DFT-PBEsol predicts that tetragonal Hg1 Mg1 S2 in P-4m2, no. 115 (biaxially strained by -1% in the (001) plane) has a V/N of 24 A^3/atom.